Simulation summary

When CaBe4O5 [Cmc21, no. 36] is calculated with r2SCAN meta-GGA, the density is 3.06 g/cm³, the energy relative to competing phases is 133 meV/atom and the E_coh is 6.04 eV per atom. When Tl5ScO4 [P2/c] is calculated with r2SCAN+rVV10, the rigidity modulus is 10 GPa and the tensile modulus is 25 GPa. When Ag2ScInS4 [R-3m, no. 166] is calculated with r2SCAN meta-GGA, the average volume per atom is 19.7 Å^3/atom. We ran DFT (PBE) on cubic antiperovskite Mg3SbN and found that its average volume per atom is 16.8 Å^3/atom.